First-principles data

chalcopyrite copper gallium diselenide (I-42d) (+1.5% (001) biaxial strain) was studied in DFT-LDA, where its strain perpendicular to the (001) plane equals -1.863 %.